Simulation summary

Formula & Space group & Case & Method & Thermopower at 900 K for electron doping of 10²¹ cm⁻³ within the constant scattering time approximation [μV/K] & Electron transport effective mass at 900 K and a carrier density of 10²¹ cm⁻³ [m₀] & Nv*K* at 900 K for an electron density of 10²¹ cm⁻³ & Maximum n-type power factor at 900 K (τ = 10 fs) [μW/(cm K²)] & Best-axis power factor S²σ at optimal electron doping at 900 K for a relaxation time of 10 fs [μW/(cm K²)] & Ratio of the maximum n-type power factor along the best axis to the worst-axis power factor at the same carrier concentration and 900 K \\
\hline
orthorhombic Y3AlO6 & Cmc21, orthorhombic & temperature: 900, bands: hse06, doping: 21 & Boltzmann transport at a constant relaxation time (r²SCAN's bands fitted to HSE06's, with spin-orbit coupling) & -133 & 2.40 & 0.6 & 21.0 & 43.5 & 8.5 \\